| crystal | symmetry | theory | result |
|---|---|---|---|
| LaMgPH2 | P4mm | DFT-r2SCAN | ab-plane hole mass 0.46 m_e; hole effective mass along the c axis 23 m_e |
| Na2RbSbBr6 | R3 | r²SCAN+rVV10 | ab-plane hole mass 9.1 m_e; hole effective mass along the c axis 13 m_e |
| Co5NaS8 | C2/m | DFT-r2SCAN | hole mass m_h at 13 degrees from [10−1] 0.54 m_e; m*_h,b 2.2 m_e; hole mass m_h at 29 degrees from [101] 5.9 m_e |
| NbO2F | P-1 | DFT-r2SCAN | hole eff. mass (5° from a) 1.1 m_e; hole mass m_h at 17 degrees from [01−1] 3.1 m_e |